Calculated properties

elementary step CH3O* + * → HCHO* + H* on Rh(100) by harmonic transition-state theory on rev-vdW-DF2 (remark: this method missed its lab check on barriers) → log10 of the forward rate constant in s⁻¹ (200 °C) 8.5, log10 of the forward rate constant in s⁻¹ (300 °C) 9.2, log10 of the forward rate constant in s⁻¹ (400 °C) 9.7, log10 of the backward rate constant in s⁻¹ (300 °C, per site at unit coverages) 5.1
surface reaction CH3C(ads) + O(ads) → CH2C(ads) + OH(ads) on Ir(100) by harmonic transition-state theory on r²SCAN+rVV10//rev-vdW-DF2 (remark: the same calculation in rev-vdW-DF2 missed its lab check on barriers) → log10 of the forward rate constant in s⁻¹ (200 °C, per site at unit coverages) 2.7, log10 of the forward rate constant in s⁻¹ (300 °C, per site at unit coverages) 4.3, log10 of the forward rate constant in s⁻¹ (400 °C, per site at unit coverages) 5.4, log10 of the backward rate constant in s⁻¹ (300 °C, per site at unit coverages) 5.0
reaction Mo(CH2CHCH2)Cp(CO)2* + O* → Mo(CH2CHCH2)(CO)2* + cyclo[CH(O)CHCHCHCH]* on Mo(321) precovered with 10.8 O per nm², 1.67 nm² surface supercell by harmonic transition-state theory on r²SCAN+rVV10//rev-vdW-DF2 (remark: the same calculation in rev-vdW-DF2 missed its lab check on clean surfaces' barriers; an adsorbed state may be short-lived; it may split as it lands; the barrier may be far too high, as the path may not begin at the reactant's lowest pose; only an estimate, as no saddle converged; may be too fast, as any rise to the separated fragments isn't counted) → log10 of the forward rate constant in s⁻¹ (200 °C, per site at unit coverages) -21.0, log10 of the forward rate constant in s⁻¹ (300 °C, per site at unit coverages) -15.5, log10 of the forward rate constant in s⁻¹ (400 °C, per site at unit coverages) -11.6
reaction Ru(EtCp)(dmpd)* → Ru(EtCp)* + dmpd* on Ru(10-15) precovered with 5.9 CO per nm², 1.69 nm² cell, dmpd: 2,4-dimethylpentadienyl by harmonic transition-state theory on rev-vdW-DF2 (remark: this method missed its lab check on clean surfaces' barriers; the barrier may be too high, as the path starts above the reactants' lowest state; only an estimate, as no saddle converged; may be too fast, as any rise to the separated fragments isn't counted) → log10 of the forward rate constant in s⁻¹ (200 °C) 6.4, log10 of the forward rate constant in s⁻¹ (300 °C) 7.7, log10 of the forward rate constant in s⁻¹ (400 °C) 8.6
the reaction Ti(CH3)2Cp2* + H* → Ti(CH3)2(Cp)* + CpH* on Si-terminated C49-TiSi2(021) (axes a < c < b) by harmonic transition-state theory on rev-vdW-DF2 (remark: this method missed its lab check on barriers; the saddle is only one stage's, and another may be higher; the barrier may be far too high, as the path may not begin at the reactant's lowest pose; DFT didn't follow the whole path) → log10 of the forward rate constant in s⁻¹ (200 °C, per site at unit coverages) -7.3, log10 of the forward rate constant in s⁻¹ (300 °C, per site at unit coverages) -3.7, log10 of the forward rate constant in s⁻¹ (400 °C, per site at unit coverages) -1.1, log10 of the backward rate constant in s⁻¹ (300 °C, per site at unit coverages) -3.5
the reaction CH3NH* → CH3* + NH* on Al-terminated NiAl(100) by harmonic transition-state theory on rev-vdW-DF2 (remark: this method missed its lab check on barriers) → log10 of the forward rate constant in s⁻¹ (200 °C) -7.7, log10 of the forward rate constant in s⁻¹ (300 °C) -3.9, log10 of the forward rate constant in s⁻¹ (400 °C) -1.2, log10 of the backward rate constant in s⁻¹ (300 °C, per site at unit coverages) -9.2
reaction H2* → 2 H* on Al-terminated RuAl(100) precovered with 20.5 H per nm², 1.07 nm² surface supercell by harmonic transition-state theory on RPBE//rev-vdW-DF2 → log10 of the forward rate constant in s⁻¹ (200 °C) -0.4, log10 of the forward rate constant in s⁻¹ (300 °C) 1.8, log10 of the forward rate constant in s⁻¹ (400 °C) 3.3, log10 of the backward rate constant in s⁻¹ (300 °C, per site at unit coverages) 4.4, log10 of the reaction probability per collision from the gas (300 °C, if the layer doesn't block it) -11.6
AlH(CH3)2(ads) → AlH(CH3)(ads) + CH3(ads) on θ-CuAl2(001) (Al-terminated, Cl precoverage 9.6 nm⁻²), 1.46 nm² surface supercell by harmonic transition-state theory on rev-vdW-DF2 (remark: this method missed its lab check on clean surfaces' barriers; the surface itself rearranges; the layer rearranges into a higher form than its reference, and a lower one may exist; the layer has a lower arrangement that the search missed; the barrier may be too high, as the path starts above the reactants' lowest state; may include a further rebuilding of the surface) → log10 of the forward rate constant in s⁻¹ (200 °C) 0.3, log10 of the forward rate constant in s⁻¹ (300 °C) 2.2, log10 of the forward rate constant in s⁻¹ (400 °C) 3.5